Calculated properties

[r²SCAN+rVV10] ThTe(110) [Pm-3m] on Sb₂Te₃(0001) [R-3m]: shortest distance across = 3.13 Å, interface dipole = -1.52 eV